Simulation summary

With r2SCAN+rVV10, we obtain for CsZnSbTe3 in Cmcm, no. 63 a shortest Zn–Te distance of 2.64 Å, a shortest Sb–Te distance of 3.02 Å and a shortest Cs–Te distance of 3.84 Å. With r2SCAN, we obtain for La4Au2N in Cmce, no. 64 a shortest La–N distance of 2.59 Å and a shortest La–Au distance of 3.00 Å. With r2SCAN, we obtain for RbLiTeO3·2H2O in P1, no. 1 a shortest H–O distance of 0.99 Å, a shortest Te–O distance of 1.86 Å, a shortest Li–O distance of 1.93 Å and a shortest Rb–O distance of 2.90 Å. Calculations on AgMgNiCl6 in C2/c with r2SCAN+U yield a shortest Ni–Cl distance of 2.36 Å, a shortest Mg–Cl distance of 2.42 Å and a shortest Ag–Cl distance of 2.53 Å. Calculations on Ca8Bi4H2O in I4/mmm, no. 139 with r2SCAN+rVV10 yield a shortest Ca–H distance of 2.28 Å, a shortest Ca–O distance of 2.34 Å, a shortest Bi–H distance of 3.18 Å and a shortest Ca–Bi distance of 3.18 Å. With r2SCAN, we obtain for Ca3Ru2Ge7 in Cmmm a shortest Ru–Ge distance of 2.40 Å, a closest Ge–Ge contact distance of 2.59 Å and a shortest Ca–Ge distance of 2.97 Å. Calculations on BaCaRh2N2 in P-4m2, no. 115 with r2SCAN yield a shortest Rh–N distance of 1.88 Å, a shortest Ca–N distance of 2.53 Å and a shortest Ba–N distance of 2.89 Å. With r2SCAN, we obtain for CrMn22C6 in Fm-3m, no. 225 a shortest Mn–C distance of 2.05 Å, a closest Mn–Mn contact distance of 2.43 Å and a shortest Cr–Mn distance of 2.56 Å. Calculations on CsTlSiSeS2 in C2/m, no. 12 with r2SCAN+rVV10 yield a shortest Si–S distance of 2.08 Å, a shortest Si–Se distance of 2.23 Å, a shortest Tl–S distance of 2.94 Å and a shortest Cs–S distance of 3.53 Å. Calculations on KCu3Se2 in C2/m with r2SCAN yield a shortest Cu–Se distance of 2.38 Å and a shortest K–Se distance of 3.32 Å. Calculations on Cr3RhB3 in Cmcm, no. 63 with r2SCAN yield a closest B–B contact distance of 1.75 Å, a shortest Rh–B distance of 2.13 Å and a shortest Cr–B distance of 2.19 Å. Calculations on TiV2Sn in Ama2 with r2SCAN yield a shortest Ti–V distance of 2.54 Å, a closest V–V contact distance of 2.54 Å and a shortest V–Sn distance of 2.82 Å.